DFT results

[HSE] monoclinic HfO2 in P21/c, Tc on Hf's site, charge -2, spin 1/2, about C1 symmetry, nucleus: Hf with 7 O at 2.03 to 2.27 Å, 3.13 Å from the atom with the most spin (remark: hardly checked against measurements for such a metal; the isotropic part lacks core polarization): ¹⁷⁷Hf A-tensor eigenvalue of smallest magnitude = 10.3 MHz, intermediate-magnitude principal value of the ¹⁷⁷Hf hyperfine tensor = 10.7 MHz, largest-magnitude principal value of the ¹⁷⁷Hf hyperfine tensor = 10.9 MHz
[r²SCAN+rVV10] clean Si(001)-(2×1) surface, band of the Ge-Si stretch of SiH bonded to two Cl and Ge (one mode per cell) at the reacting site after the step SiH2Cl2(g) → SiHCl2* + H* (at the two atoms of one dimer (bare Ge and bare Ge)), cell area 2.4 nm² (remark: the product may have lower forms): avg. bond length (stretching bonds) = 2.357 angstrom, Cartesian interatomic force constant along the bond = 9.3 eV/Å², band composition (share of the assigned motion) = 67 %